Computed values

a-InGaZnO (In:Ga:Zn = 2:1:1), O atom (neighbours Ga at 1.83 Å (which has 4 O), Zn at 1.94 Å (4 O), In at 2.11 Å (5 O); 3.02 Å from the defect) at an O vacancy (charge +2; the missing O was bonded to 1 In, 2 Ga and 1 Zn; nearest metals Ga at 2.1 Å, Ga at 2.3 Å, In at 2.7 Å, Ga at 3.0 Å and Zn at 3.0 Å), 1 eV line broadening, absolute energy scale set by the measured peak of ZnO | LAK with a full core hole on r2SCAN geometries (remark: not checked against measurements; a learned potential made the glass; includes a lasting rearrangement of the glass) | O K-edge XANES peak height (absolute cross section, peak 1 of 3): 0.91 Mb | O K-edge XANES peak height (absolute cross section, 2nd of 3 peaks): 0.84 Mb | O K-edge XANES intensity at the top of peak 3 of 3 (as a cross section): 0.38 Mb
bare, unpassivated (110) NiAl, Cl atom (bonded to Nb, and to Al of the surface; one of 4 alike) of intact adsorbed NbCl5, adsorbate coverage of 1.08 per nm² | RPBE ΔSCF on r2SCAN+rVV10 geometries (remark: its lab check passed, but had no case like this) | Cl 2p3/2 core-level binding energy (CLBE, Fermi-level reference, aligned to one measured peak): 198.53 eV
a free-standing (101) film of 8 cation layers cut from polar orthorhombic (Pca21) ZrO2, polar axis c, with 1 × (O added as a peroxide) on each face per 37 Å² cell | PBEsol on r2SCAN+rVV10 geometries (remark: not checked against measurements; it may have no barrier to the lower form; only metastable) | vacuum-level shift on going from the negatively to the positively polarised face: -2.64 eV
OsSi in Pm-3m, free-standing 0.44 nm thick (100) film, 3 atomic layers, both faces Si-terminated | PBEsol on rescaled r2SCAN geometries (remark: this method missed its lab check on elements' work functions) | Φ: 5.17 eV
a-InGaZnO (In:Ga:Zn = 4:1:1), O atom (bonded to 2 In, 1 Ga and 1 Zn; 2.69 Å from the defect) at interstitial H (charge +1; as a hydroxyl; nearest metals In at 2.7 Å, Zn at 2.7 Å, Zn at 2.8 Å, In at 2.8 Å and In at 2.9 Å) | HSE06 on r2SCAN geometries (remark: such values missed their lab check; a learned potential made the glass) | ¹⁷O QCC (C_Q): -3.23 MHz
BN in F-43m, Cr on B's site, charge -2, spin 5/2, about Td symmetry, nucleus: N with 4 B at 1.55 to 1.59 Å, 3.0 Å from the atom with the most spin, mean of 12 alike | DD-PBE0 on HSE06 geometries | isotropic part of the nitrogen-14 hyperfine tensor: 1.69 MHz | ¹⁴N dipolar HFCC A_dip (A∥ = A_iso + 2A_dip): 0.22 MHz | ¹⁴N nuclear quadrupole coupling constant: -0.18 MHz | Voronoi atomic spin population ρ: 0.015 electrons
the reaction SiI3CH3* → CH3* + SiI3* on Si-terminated Mo5Si3(110) | optB88-vdW//rev-vdW-DF2 (remark: the same calculation in rev-vdW-DF2 missed its lab check; only an estimate, as no saddle converged) | E_a from the adsorbed reactant: 0.49 eV | transition-state energy relative to the gas-phase reactant: -0.43 eV
MgSiO3 in non-crystalline form, one H2O molecule, at one cell's bottleneck, in a ring of 2 Mg, 5 Si and 7 O atoms, centred 1.65 Å from the nearest atom of the undisturbed glass, closest contact H to O 1.65 Å | PBE0-D3(BJ) on r2SCAN+rVV10 geometries (remark: not checked against measurements; a learned potential made the glass; for the intact gas, which may also react with the glass; a lower path may be missing) | permeation activation energy E_P (maximum along the most favorable pathway through the glass, measured from the free gas): 0.62 eV | diffusion barrier (highest point on the lowest-barrier path through the glass, relative to the lowest-energy site): 1.99 eV
α-Al2O3 in R-3c, Zn on Al's site next to interstitial H, charge +1, spin 1/2, about C1 symmetry, nucleus: O with 3 Al at 1.89 to 1.98 Å, with the most spin | HSE06 | isotropic hyperfine parameter a for ¹⁷O: -50.6 MHz | anisotropic ¹⁷O hyperfine coupling constant b (A∥ = a + 2b): -113 MHz | ¹⁷O quadrupole coupling constant: -11.9 MHz | asymmetry parameter η: 0.20 | Voronoi atomic spin population ρ: 0.719 electrons | s contribution to the site's PAW-sphere spin magnetisation: 0.011 electrons
La–Gd co-doped polar o-phase Hf0.5Zr0.5O2 (Pca2_1) with La on 6.25% and Gd on 6.25% of cation sites, compensated by vacancies on 3.12% of O sites, fully relaxed, one Hf14Zr14La2Gd2O62 SQS, uniform shift-across (SA) switching path through Pbcm, O passing through the cation planes | PBEsol (remark: not checked against measurements) | energy barrier for polarization reversal: 157.3 meV per formula unit | energy offset of the reversed-polarization state from the starting state, without dopant migration: 34.6 meV per formula unit | P_s along c (ΔP/2): 70.0 μC/cm2
4H-silicon carbide in #186, Mg incorporated on the Si sublattice next to vanadium incorporated on the Si sublattice, 4H polytype, charge -1, Cs symmetry, local vibrational mode: the 5th highest of 5, mostly of atoms other than the defect's Mg, in a phonon gap | r2SCAN (remark: its lab check passed, but had no case like this; the structure may be metastable in r2SCAN) | ²⁴Mg → ²⁶Mg isotope shift of the harmonic frequency (defect Mg atom substituted): -0.8 cm^-1
SiBrCl2 adsorbed on Si-terminated ZrSi2(021) (axes c < a < b) | r2SCAN+rVV10//rev-vdW-DF2 (remark: the same calculation in rev-vdW-DF2 missed its lab check) | E_f (vs. HCl(g), SiH4(g), HBr(g), H2(g)): -3.71 eV
CuBr(110), reaction Cu* + Br* + 2 pyridine(g) → Cu vacancy + CuBr(py)2(g) (py = pyridine) at a top Cu atom (originally bonded to 3 Br), 1.78 nm² cell | RPBE//r2SCAN+rVV10 (remark: not checked against measurements; the whole slab distorted, so it may not be the real surface) | overall ΔE per removed atom: -0.21 eV
low quartz (silicon dioxide), O vacancy next to an O vacancy, spin magnetic moments of 1 and 0 μB in charge states +1 and 0, respectively, metastable in charge state +1 | HISS (remark: one charge is never the lowest (negative U); such values missed their lab check) | E_rel (q = +1, from the q = 0 geometry): 1.84 eV | Huang–Rhys factor in charge state +1, starting from the geometry of charge state 0: 38 | effective vibrational energy ħΩ of the charge +1 state along the +1/0 configuration coordinate: 42 meV | E_rel (q = 0, from the q = +1 geometry): 2.39 eV | Huang–Rhys factor in charge state 0, starting from the geometry of charge state +1: 37 | effective vibrational energy ħΩ of the charge 0 state along the +1/0 configuration coordinate: 60 meV
Zr/h-BN free-standing monolayer with a pentagon-heptagon grain boundary, tilt angle 21.8°, homoelemental N-N bonds (one Zr atom), saddle-point geometry for through-sheet diffusion | r2SCAN+rVV10 (remark: the highest hop lies on one face, not in the crossing) | deformation energy of the sheet: 1.05 eV
tantalum diboride (TaB2) in #191, Re interstitial defect | RPBE on r2SCAN geometries (remark: not checked against measurements; it pushes an atom of B off its site) | dissolution energy of Re, referenced to bulk Re: 7.89 eV